Formula, Space group, System, Theory, Remark, Result, experimental value
BaTiS3, "Pm, monoclinic", -, PBE, -, calculated occupied-unoccupied gap 0.096 eV, -
CaPbTi2O6, "Pmm2, orthorhombic", -, PBEsol, -, average volume per atom 12.6 Å³ per atom, -
Ga2TeS, "R3m, rhombohedral", "ultrathin sheet, thickness of 4 layers", PBEsol+D3, doubtful, conduction band minimum below the vacuum level 5.54 eV, -
rock-salt BaS, Fm-3m, "(110) surface, 20.2 Å film", HSE06, -, IP 4.41 eV, "BaS (cubic, Fm-3m): ionisation energy 4.9 eV (298 K, photoelectric threshold)"